DFT results

CaZnGe [F-43m] was studied in HSE12, where its bulk modulus equals 53 GPa.